Computed values

| Crystal | Space group | System | Functional | Average lattice thermal conductivity at 300 K (PBEsol) [W m-1 K-1] |
|---|---|---|---|---|
| chalcopyrite BeSiAs₂ | I4̄2d, No. 122 | temperature: 300 | Boltzmann equation in PBEsol | 115.2 |